DFT results

MgO2 (space group Pa-3), (100) surface by r2SCAN → adsorption energy of undissociated H2O with the run's XC functional -0.92 eV, final-state energy EFS for H2O dissociation onto adjacent sites, with this calculation's XC functional 0.07 eV